First-principles data

TPSS predicts that LiCrAsI [P3m1] has a largest spin moment on one atom of 3.081 μB. PET-OMat-S+D3(BJ) (machine-learned potential) gives Cd₂ZnSeTe₂ [P3m1, no. 156] a volume of 30.4 Å³/atom. PET-MAD-S 1.6 (machine-learned potential) gives L10 TiGa ((001) in-plane biaxial strain of -1.2%) a lowest optical phonon at the zone centre (negative if imaginary) of 199.0 cm⁻¹. PW91 predicts that C11b tungsten disilicide (remark: doubtful: it includes the strain energy of another functional's geometry) has an energy relative to the P6222 structure of -67.96 meV/atom.